DFT results

GaAs (F-43m, #216), interstitial He at the coherent twin boundary on (111), ortho-twin, in the 0 charge state / PBEsol on rescaled r2SCAN geometries (VASP) (remark: not checked against measurements) / segregation energy at the lowest-energy site in the fault (negative = bound): -0.176 eV
SiC (F-43m, #216), O on C's site at the antiphase boundary on (110), after a lateral shift from the ideal structure, charge state 0 / HSE06 on r2SCAN geometries (remark: not checked against measurements; the cell has little or no gap) / E_seg at the site nearest the fault plane, negative for binding: -1.823 eV
Cl_Ni in NiSi(111) (Ni/Si-terminated, site depth 0.5 Å), c > a > b cell setting, Cl does not stay on the site when relaxed / BEEF-vdW on rescaled rev-vdW-DF2 geometries (remark: the same calculation in rev-vdW-DF2 missed its lab check on pure metals; metastable, as the impurity lies lower away from the site; reference state: metastable, as a structure with a displaced host atom lies over 1 eV lower) / impurity segregation energy, E(this site) − E(same site type 4.0 Å deep): -4.51 eV
InAs (F-43m), P on As's site at the antiphase boundary on (110), after sliding sideways from the ideal structure, charge 0 / PBEsol on r2SCAN geometries (remark: not checked against measurements) / E_seg at the site nearest the fault plane, negative for binding: 0.005 eV / segregation energy at the lowest-energy site near the fault (negative = bound): -0.014 eV
Ir (Fm-3m, #225), Sc on Ir's site at the top of the slip by 1/6[11-2] on (111) / DFT-r2SCAN (remark: not checked against measurements) / E_seg at the site nearest the fault plane, negative for binding: -0.179 eV / Δγ per 1% of sites (dilute random solution estimate): -13.0 mJ/m²
Ru (P63/mmc), interstitial F at the coherent twin boundary on (10-12) / DFT-r2SCAN (remark: not checked against measurements) / segregation energy at the lowest-energy site in the fault (negative = bound): -1.962 eV
InN (P6₃mc, #186), S on N's site at the inversion domain boundary of the type IDB* on (10-10), defect charge of +1 / HSE06 on r2SCAN geometries (remark: not checked against measurements) / E_seg at the site nearest the fault plane, negative for binding: 0.000 eV / segregation energy at the lowest-energy site near the fault (negative = bound): -0.049 eV
Au (Fm-3m, #225), Ti on Au's site at the top of the slip by 1/6[11-2] on (111) / DFT-r2SCAN (remark: not checked against measurements) / E_seg at the site nearest the fault plane, negative for binding: 0.100 eV / segregation energy at the lowest-energy site near the fault (negative = bound): 0.008 eV / Δγ per 1% of sites (dilute random solution estimate): 4.7 mJ/m²